{"formula": "Rb2HgAsBr6", "sg": "Fm-3m, no. 225", "xc": "DFT-r2SCAN", "energy of formation [eV/atom]": -1.06}
{"formula": "ScAsTe", "sg": "Pnma, no. 62", "xc": "r²SCAN+rVV10", "energy of formation [eV/atom]": -1.14}
{"formula": "iron zinc carbide (Fe3ZnC)", "sg": "R-3m, no. 166", "xc": "DFT-r2SCAN", "energy of formation [eV/atom]": 0.09}
{"formula": "holmium magnesium sulfide (Ho4MgS7)", "sg": "C2/m, no. 12", "xc": "r²SCAN+rVV10", "energy of formation [eV/atom]": -2.28}
{"formula": "cobalt nickel silicide (Co7NiSi16)", "sg": "Fm-3m, no. 225", "xc": "DFT-r2SCAN", "energy of formation [eV/atom]": -0.41}
{"formula": "manganese(II) tungstate (MnWO4)", "sg": "P2/c, no. 13", "experiment": "formation enthalpy -1305 kJ/mol (monoclinic, 298 K)", "xc": "DFT-r2SCAN", "energy of formation [eV/atom]": -2.31}
{"formula": "intermetallic MnPt7", "sg": "Fm-3m, no. 225", "xc": "DFT-r2SCAN", "energy of formation [eV/atom]": -0.27}
{"formula": "Cu3W2O9", "sg": "Pnma", "xc": "r²SCAN+U", "energy of formation [eV/atom]": -1.56}
{"formula": "Mg2Ga2Te2S3", "sg": "P-3m1", "xc": "r²SCAN+rVV10", "energy of formation [eV/atom]": -1.03}
{"formula": "half-Heusler ScAuSn", "sg": "F-43m, no. 216", "xc": "r²SCAN+rVV10", "energy of formation [eV/atom]": -0.86}
{"formula": "tantalum nickel phosphide (TaNiP2)", "sg": "Pnma, no. 62", "xc": "DFT-r2SCAN", "energy of formation [eV/atom]": -0.75}
{"formula": "lithium nickel niobium oxide (LiNiNbO4)", "sg": "P4122, no. 91", "xc": "DFT-HSE06", "energy of formation [eV/atom]": -2.30}
{"formula": "intermetallic CaLa3Ir8", "sg": "R3m, no. 160", "xc": "DFT-r2SCAN", "energy of formation [eV/atom]": -0.72}
{"formula": "WRu2", "sg": "P21/m", "xc": "r²SCAN+rVV10", "energy of formation [eV/atom]": -0.01}
{"formula": "lanthanum niobium germanide (LaNbGe3)", "sg": "P63/mmc, no. 194", "xc": "r²SCAN+rVV10", "energy of formation [eV/atom]": -0.70}
{"formula": "strontium indium phosphide (Sr3In2P4)", "sg": "Pnnm, no. 58", "xc": "r²SCAN+rVV10", "energy of formation [eV/atom]": -1.02}
{"formula": "Pr2CuFeO6", "sg": "P21/c", "xc": "r²SCAN+U", "energy of formation [eV/atom]": -2.54}
{"formula": "Sm-type yttrium", "xc": "rev-vdW-DF2", "energy of formation [eV/atom]": 0.00}
{"formula": "ordered Sr0.5Ca0.5Cl2", "sg": "I41/a, no. 88", "xc": "r²SCAN+rVV10", "energy of formation [eV/atom]": -2.84}
{"formula": "PbPd2O4", "sg": "I41/a", "xc": "DFT-r2SCAN", "energy of formation [eV/atom]": -0.80}
{"formula": "Y3Au7Si4", "sg": "Immm", "xc": "DFT-r2SCAN", "energy of formation [eV/atom]": -0.64}
{"formula": "BaHfN2", "sg": "P4/nmm", "xc": "r²SCAN+rVV10", "energy of formation [eV/atom]": -1.65}
{"formula": "zirconium aluminum oxide (Zr3Al2O)", "sg": "P4132, no. 213", "xc": "DFT-r2SCAN", "energy of formation [eV/atom]": -1.32}
{"formula": "Hg2Ge2AsP3", "sg": "C2", "xc": "HSE06+D3", "energy of formation [eV/atom]": -0.01}
{"formula": "CuHg2BSe4", "sg": "I-42m, no. 121", "xc": "r²SCAN+rVV10", "energy of formation [eV/atom]": -0.16}
{"formula": "indium(I) sulfide (In2S)", "sg": "P-3m1, no. 164", "xc": "r²SCAN+rVV10", "energy of formation [eV/atom]": -0.39}
{"formula": "intermetallic HoAu3Ga7", "sg": "R-3c, no. 167", "xc": "r²SCAN+rVV10", "energy of formation [eV/atom]": -0.40}
{"formula": "Li2ThN2", "sg": "P-3m1", "xc": "DFT-r2SCAN", "energy of formation [eV/atom]": -1.21}
{"formula": "Sr3GaGe3", "sg": "Imm2", "xc": "DFT-r2SCAN", "energy of formation [eV/atom]": -0.66}
{"formula": "yttrium trifluoride (YF3)", "sg": "P-3c1, no. 165", "experiment": "YF3 (orthorhombic, Pnma): formation enthalpy -410.7 kcal/mol (298 K)", "xc": "DFT-r2SCAN", "energy of formation [eV/atom]": -4.46}
{"formula": "ordered HgTe0.25S0.75", "sg": "I-42m, no. 121", "xc": "r²SCAN+rVV10", "energy of formation [eV/atom]": -0.17}
{"formula": "W2As2O9", "sg": "Cmce, no. 64", "xc": "r²SCANh", "energy of formation [eV/atom]": -1.85}